diamond cubic Si (space group Fd-3m), interstitial Ru, charge -1, spin 1/2, about D2d symmetry, nucleus: Si with 4 Si at 2.31 to 2.35 Å, 4.75 Å from the atom with the most spin, mean of 4 alike by PBEsol on HSE06 geometries (remark: the isotropic part lacks core polarization) -> isotropic ²⁹Si hyperfine coupling a 3.68 MHz, axial ²⁹Si hyperfine coupling b (A∥ = a + 2b) -0.02 MHz
α-quartz SiO₂ (space group P3₂21), nearest-neighbor Fᵢ–Fᵢ pair, charge -1, spin 1/2, about C1 symmetry, nucleus: Si with 4 O at 1.60 to 1.66 Å, 1.66 Å from the atom with the most spin by PBEsol on HSE06 geometries (remark: this charge is never the stable one; HSE06, which gave the structure, may spread the hole too far; the isotropic part lacks core polarization) -> isotropic ²⁹Si hyperfine coupling a 15.6 MHz, axial ²⁹Si hyperfine coupling b (A∥ = a + 2b) -1.03 MHz